DFT results

- a-SiO2 surface at a free OH coverage of 1.4 per nm², recoil ejection of OH from the surface, 8.042 eV of recoil energy imparted along the outward normal to the entire OH moiety, attached via 1 O–Si bond with its O lying 0.11 Å beneath the topmost atom, 1.45 nm² simulation cell, 0 K, single run: r²SCAN molecular dynamics (remark: a learned potential made the glass) OH displacement along the outward normal at t = 5.78 fs 0.54 Å, OH displacement along the outward normal at t = 12.34 fs 1.06 Å, OH displacement along the outward normal at t = 20.22 fs 1.57 Å, OH displacement along the outward normal at t = 29.21 fs 2.00 Å, OH displacement along the outward normal at t = 44.21 fs 2.52 Å, OH displacement along the outward normal at t = 65.21 fs 3.02 Å